First-principles data

the transition state of the gas-phase oxidative addition Rh(hfac)(CO) + CH4 → RhH(hfac)(CH3)(CO), singlet path, step 2 of 2; hfac: hexafluoroacetylacetonate by ωB97X-D3(BJ) → magnitude of the imaginary frequency 615 cm-1, total Hirshfeld charge on the first reactant's atoms 0.02 e
the transition state of the gas-phase protolysis Nb(NH2)Cl4 + NH3 → Nb(NH2)2Cl3 + HCl, singlet path by ωB97X-D3(BJ) → magnitude of the imaginary frequency 106 cm-1, total Hirshfeld charge on the first reactant's atoms 0.03 e
transition state of the gas-phase ligand metathesis of SiHCl3 with SnCl4 yielding SiCl4 and SnHCl3, on the singlet potential energy surface by ωB97X-D3(BJ) → magnitude of the imaginary frequency 102 cm-1, Si-Sn distance (additional bond between the two reactants) 3.19 Å, Si-Sn Mayer bond order (additional bond between the two reactants) 0.14, total Hirshfeld charge on the first reactant's atoms -0.10 e
transition state of the gas-phase ligand exchange Ti(CH3)2Cp2 + AlH3 → TiH(CH3)2Cp + AlH2Cp, reaction step 2 of 2 on the singlet potential energy surface by ωB97X-D3(BJ) → magnitude of the imaginary frequency 169 cm-1, Ti-Al distance (additional bond between the two reactants) 2.93 Å, Ti-Al Mayer bond order (additional bond between the two reactants) 0.31, total Hirshfeld charge on the first reactant's atoms 0.11 e
saddle point of the gas-phase RhCl3 + (CH3)3CNH2 → Rh((CH3)3CNH)Cl2 + HCl protolysis step, on the triplet potential energy surface by ωB97X-D3(BJ) → magnitude of the imaginary frequency 376 cm-1, total Hirshfeld charge on the first reactant's atoms -0.13 e, net spin population on the first reactant's atoms 1.71
transition state of the gas-phase ligand exchange Ti(N(CH3)2)3Cp + AlH3 → TiH(N(CH3)2)3 + AlH2Cp, reaction step 1 of 2 on the singlet potential energy surface by ωB97X-D3(BJ) → magnitude of the imaginary frequency 98 cm-1, Ti-Al distance (additional bond between the two reactants) 3.14 Å, Ti-Al Mayer bond order (additional bond between the two reactants) 0.16, total Hirshfeld charge on the first reactant's atoms 0.20 e
transition state of the gas-phase reaction Hf(N(CH3)2)3Cp + cyclo[CH2SiH2CH2SiH2] → Hf(CH2SiH2CH2SiH2(cyclo[CHCHCHCHCH]))(N(CH3)2)3, singlet path; second reactant: a molecular model of a carbosilane ring of two Si; surface modeled: a low-k organosilicate by ωB97X-D3(BJ) (remark: another of the model's groups binds in the highest saddle, which may lie too low) → magnitude of the imaginary frequency 131 cm-1, Hf-Si distance (additional bond between the two reactants) 2.92 Å, Hf-Si Mayer bond order (additional bond between the two reactants) 0.24, Hf-H distance (additional bond between the two reactants) 2.25 Å, Hf-H Mayer bond order (additional bond between the two reactants) 0.19, C-Si distance (additional bond between the two reactants) 2.66 Å
TS of the protolysis HfI4(g) + PH3(g) → Hf(PH2)I3(g) + HI(g), on the singlet potential energy surface by ωB97X-D3(BJ) → magnitude of the imaginary frequency 501 cm-1, I-P distance (additional bond between the two reactants) 3.21 Å, I-P Mayer bond order (additional bond between the two reactants) 0.13, total Hirshfeld charge on the first reactant's atoms 0.05 e
the transition state of the gas-phase protolysis PtCl2(CO)2 + CH3CH2OH → Pt(CH3CH2O)Cl(CO)2 + HCl, singlet path by ωB97X-D3(BJ) → magnitude of the imaginary frequency 132 cm-1, total Hirshfeld charge on the first reactant's atoms -0.08 e
transition state of the gas-phase reaction CoCp2 + Si(OH)3(Si(OH)3) → Co(Si(OH)3)Cp + Si(OH)3(cyclo[CHCHCHCHCH]), doublet path, step 2 of 2; second reactant: a molecular model of an oxygen vacancy, which is an Si-Si bond; surface modeled: silica by ωB97X-D3(BJ) (remark: another of the model's groups binds in the highest saddle, which may lie too low) → magnitude of the imaginary frequency 142 cm-1, Co-Si distance (additional bond between the two reactants) 2.71 Å, Co-Si Mayer bond order (additional bond between the two reactants) 0.22, total Hirshfeld charge on the first reactant's atoms 0.11 e, net spin population on the first reactant's atoms 1.08
transition state of the gas-phase ligand metathesis of ScBr3 with SiF4 yielding ScBr2F and SiBrF3, on the singlet potential energy surface by ωB97X-D3(BJ) → magnitude of the imaginary frequency 82 cm-1, total Hirshfeld charge on the first reactant's atoms 0.11 e
TS of the protolysis Ta(OH)I4(g) + H2O(g) → Ta(OH)2I3(g) + HI(g), on the singlet potential energy surface by ωB97X-D3(BJ) → magnitude of the imaginary frequency 672 cm-1, total Hirshfeld charge on the first reactant's atoms 0.03 e
first transition state in the aqueous cleavage of the Sn-O bond of Sn(OH)3-OIn(OH)2(H2O) (a cluster model of an oxide of In, Ga, Zn or Sn, such as IGZO or ITO) by H3PO4, 3 further explicit waters, etchant at 1 mol/L, a path on which the metal first binds the new group; at this point: Sn-O forms by B3LYP-D4/C-PCM → magnitude of the imaginary frequency 54 cm-1, angle between the forming bond and the bond to the leaving group 56 degrees
transition state of the gas-phase silylation ScCp2Cl + Si2H6 → Sc(SiH3)Cp2 + SiH3Cl, on the singlet potential energy surface by ωB97X-D3(BJ) → magnitude of the imaginary frequency 242 cm-1, Sc-H distance (additional bond between the two reactants) 2.20 Å, Sc-H Mayer bond order (additional bond between the two reactants) 0.19, total Hirshfeld charge on the first reactant's atoms 0.13 e
activated complex in the gas-phase abstraction reaction of In(CH3)3 with atomic oxygen that yields In(CH2)(CH3)2 and OH, on the triplet potential energy surface by ωB97X-D3(BJ) → magnitude of the imaginary frequency 1526 cm-1, In-O distance (additional bond between the two reactants) 2.09 Å, In-O Mayer bond order (additional bond between the two reactants) 0.74, C-O distance (additional bond between the two reactants) 2.38 Å, C-O Mayer bond order (additional bond between the two reactants) 0.15, total Hirshfeld charge on the first reactant's atoms 0.37 e
the transition state of the gas-phase protolysis Ti(CH3O)3F + CH3OH → Ti(CH3O)4 + HF, singlet path by ωB97X-D3(BJ) → magnitude of the imaginary frequency 342 cm-1, total Hirshfeld charge on the first reactant's atoms -0.05 e